## C-for-Si substitution in the near-interface region of SiO₂ on polar-oriented 4H-SiC, 1.3 Å into the amorphous SiO2 from interface 2, the C face, (000-1), of 4H-SiC against SiO2, at a site bonded to 4 O
HSE06 results
remark: one site in one model; a metastable level; includes a wider rearrangement of the stack; involves a charge that breaks a bond of the interface's own; this method missed its lab check
-1/-2 trap level above the valence band edge of 4H-SiC: 2.41 eV
thermodynamic charge-transition level ε(-1/-2) below the conduction-band minimum of 4H-SiC: 0.73 eV
(-1/-2) charge transition level above the VBM of amorphous SiO₂: 4.70 eV
E_C − E_t (-1/-2, a-SiO₂): 2.77 eV